{"compound": "HfSe₃/PbI₂ vdW heterojunction", "method": "r²SCAN+rVV10", "dipole-induced potential step at the interface [eV]": 0.004}